Computed values

* Ag₂Se₄W [I4̄2m], ultrathin sheet, 2 layers: vdW-DF3-opt1 valence band maximum below the vacuum level 5.3 eV
* AlLiO₂(110) surface [I4₁/amd], 5.5 Å film: HSE06 valence band maximum below the vacuum level 7.0 eV